First-principles data

formula & symmetry & case & functional & remark & result \\
\hline
CaCuScSeS2 & Cmcm & holes & r²SCAN + SOC & The undoped crystal's own electrons and holes change the coefficient by 10 μV/K or more up to 10¹⁸ per cm³ at 900 K, and the second set's often at heavier doping and lower temperature too. Those values hang on the gap, and on giving electrons and holes the same relaxation time. r2SCAN usually makes a gap too narrow. HSE06 gives these bands a gap of 1.64 eV & Seebeck coefficient at 600 K (doping 1e+18 per cm³) 655 μV/K; Seebeck coefficient at 600 K (doping 1e+19 per cm³) 458 μV/K; Seebeck coefficient at 600 K (doping 1e+20 per cm³) 268 μV/K; Seebeck coefficient at 600 K (doping 1e+21 per cm³) 102 μV/K \\
LaAsP$_4$ & P2$_1$/m, monoclinic & n-type carriers & HSE06 + SOC & - & Seebeck coefficient at 600 K (doping 1e+18 per cm³) -476 μV/K; Seebeck coefficient at 600 K (doping 1e+19 per cm³) -292 μV/K; Seebeck coefficient at 600 K (doping 1e+20 per cm³) -124 μV/K \\